Calculated properties

tetragonal ZrInAl2 (I-4m2) / DFT-r2SCAN / volume 19 Å³ per atom